Calculated properties

r2SCAN meta-GGA gives cobalt at the Σ5 (001) twist grain boundary in face-centered cubic iridium (replacing Ir at the most compressed boundary site, coverage of one solute atom per 0.74 nm²) (remark: this method missed its lab check) an E_seg vs. substitutional solute in bulk Ir (E_seg < 0: segregation favored) of -0.15 eV.

HSE06 hybrid DFT gives interstitial O near the interface of monoclinic HfO2(001) on amorphous SiO2 (5.2 Å into the amorphous SiO2 from interface 2, bonded to 1 O + 2 Si at charge +1, bonded to 2 Si at charge -2) (remark: one site in one model; the defect moves or rebonds away from this site; not converged with the cell's size; this method missed its lab check) an effective electron correlation energy, U_eff, of the defect in charge state -1 of -1.09 eV.

r²SCAN+rVV10 predicts that the etch step (*O)SiF3 + HCl(g) → *OH + SiClF3(g) (HCl breaking the last Si-O back bond; once the site has reacted with 2 HF; the site also has a dative bond to *NH2) on amorphous Si₂N₂O with NH₂, OH and NH surface densities of 1.7, 3.4 and 3.4 nm⁻², respectively (reactive Si, pre-reaction bond lengths F 1.64, F 1.64, F 1.67, N 1.75, O 1.77 Å, 1.77 Å bond broken, 1.18 nm² supercell) (remark: this method missed its lab check on barriers; a higher saddle may lie on the way; its edge-sharing tetrahedra may be unusually reactive; one patch of a glass that a learned potential made; one site of one small amorphous model; the reference surface relaxed to a lower form; the surface is metastable, as it has a lower form) has a transition-state energy relative to the separated reactants of 2.25 eV.

r2SCAN meta-GGA gives the Ni-In pair (Niᵢ–In_Si) in c-Si (total magnetic moment 0 μB for q = +1 and 1 μB for q = 0) (remark: this method missed its lab check) a (+/0) CTL above the VBM of 0.05 eV and a (+/0) CTL below the CBM of 0.72 eV.

HSE06 ΔSCF on r²SCAN+rVV10 geometries predicts that a surface Ga atom (bonded to 3 N, and to C of the adsorbate; 0.1 Å above the adsorbate-free surface's top heavy atom) beside intact adsorbed Pt(MeCp)Me3 on bare GaN (10-10) substrate (surface coverage 1.01 nm⁻²) (remark: its lab check passed, but had no case like this; partly dissociated, with a bond stretched by over 18%; its calibration, in a metal, may not carry over; at best metastable, as a reacted form is lower) has a Ga 2p3/2 BE (vs. E_vac of the adsorbate-free surface, one-point calibration to experiment) of 1121.32 eV.

optB86b-vdW on r²SCAN geometries predicts that Be on the Nb site (Be_Nb) in cubic NbC (space group Fm-3m) (chemical potentials bounded by the elemental phases or spontaneous vacancy formation, competing compounds not considered) (remark: not checked against measurements) has a heat of solution of bulk beryllium at the Nb-rich limit of 2.03 eV and a heat of solution of bulk beryllium at the C-rich limit of 1.91 eV.

r²SCAN ΔSCF predicts that a Ga atom (neighbours O at 1.80, 1.80, 1.87 and 1.88 Å; nearest metal Zn at 2.73 Å; 3.31 Å from the defect) at interstitial H (charge +1; as a hydroxyl; nearest metals Zn at 2.4 Å, Zn at 2.4 Å, Zn at 2.6 Å, Ga at 2.7 Å and Zn at 2.7 Å) in amorphous Ga-Zn oxide (Ga:Zn = 1:1) (remark: not checked against measurements; a learned potential made the glass; includes a lasting rearrangement of the glass; without the cell's charged background, about 0.2 eV higher per unit of positive charge) has a Ga 2p chemical shift in binding energy, referenced to the average of all Ga sites in the defect-free film of -0.39 eV.

binary-encounter-Bethe (BEB) theory on G0W0 levels//ωB97X-D3(BJ) gives gaseous ZnCl(NH2) (name: amidochlorozinc) (remark: not checked against measurements) a total EI cross section (10 eV) of 0.0112 Å², a total EI cross section (12 eV) of 0.292 Å², a total EI cross section (15 eV) of 1.40 Å², a total EI cross section (20 eV) of 3.29 Å², a total EI cross section (30 eV) of 5.98 Å² and a total EI cross section (50 eV) of 8.33 Å².

r²SCAN molecular dynamics predicts that the B PKA in cubic BN (space group F-43m) (primary knock-on atom with 4 bonds to N, initial velocity along [0.27 -0.77 1], 48° from head-on with a bonded neighbor, aimed 0.6 Å wide of the B atom 2.5 Å ahead, 184-atom system at 0 K) has a maximum displacement of the primary knock-on atom after a recoil of 11.9 eV of 1.30 Å, a maximum displacement of the primary knock-on atom after a recoil of 14.3 eV of 1.50 Å, a maximum displacement of the primary knock-on atom after a recoil of 17.2 eV of 1.72 Å, a maximum displacement of the primary knock-on atom after a recoil of 20.6 eV of 1.95 Å, a maximum displacement of the primary knock-on atom after a recoil of 24.8 eV of 2.41 Å and a maximum displacement of the primary knock-on atom after a recoil of 27.1 eV of 2.74 Å.

DD-r²SCAN gives the Sn-S pair (Sn_Ge–S_Ge) in diamond-cubic Ge (global-minimum configuration found for each charge state) an algebraically smallest eigenvalue of Pij, the elastic dipole tensor, in the 0 charge state (positive if the crystal expands) of 0.7 eV, a P2 (q = 0), elastic dipole tensor eigenvalue with P1 ≤ P2 ≤ P3 (positive for expansion) of 3.0 eV and a largest principal value of the elastic dipole tensor in charge state 0 (positive for lattice expansion) of 14.3 eV.

PBEsol on HSE06 geometries predicts that Pd on the Al site (Pd_Al) in 2H-AlN (charge 0, spin 3/2, about C3v symmetry, nucleus: Al with 4 N at 1.86 to 1.90 Å, 3.14 Å from the atom with the most spin, mean of 6 alike) has a quadrupole coupling constant CQ(²⁷Al) of -2.22 MHz and a Voronoi atomic spin population ρ of 0.014 electrons.

r2SCAN meta-GGA gives nitrogen trapped by the nickel vacancy in cubic NiSi₂ (space group Fm-3m) (nearest neighbors of N: 3 Si) (remark: rough, from a coarse k-mesh) a trace of the relaxation volume tensor of 1.0 Å^3.